Simulation summary

| compound | space group | functional | hole effective mass (harmonic mean over directions) [mₑ] |
|---|---|---|---|
| NbS2Cl2 | C2/m | GLLB-SC | 2.199 |